Simulation summary

RPBE//rev-vdW-DF2 gives CH₃CH₂OH on Mo(110) in the presence of preadsorbed acac (2.3 ligands/nm²) (1.75 nm² cell, acac: acetylacetonate) (remark: the same calculation in rev-vdW-DF2 missed its lab check on clean surfaces; the layer has a lower arrangement that the search missed) an adsorption energy ΔE_ads (exothermic negative) of 0.18 eV.